Task: estimate the HSE06 on r²SCAN geometries result for an In atom (neighbours O at 2.11, 2.13, 2.15, 2.15 and 2.19 Å; H at 1.95 Å; nearest metal In at 2.98 Å; 1.95 Å from the defect) at an O vacancy holding two H (charge +2; as one H on metal and a hydroxyl; the missing O was bonded to 4 In; nearest metals In at 2.1 Å, In at 2.3 Å, In at 2.5 Å, In at 2.6 Å and Ga at 3.3 Å) in amorphous mixed oxide of indium, gallium and zinc in the atomic proportions 4:1:1 (remark: such values missed their lab check, which had only other elements; a learned potential made the glass; the sign means little, as η is near 1).
Answer: quadrupole coupling C_Q of ¹¹⁵In 110 MHz and field-gradient asymmetry η 0.97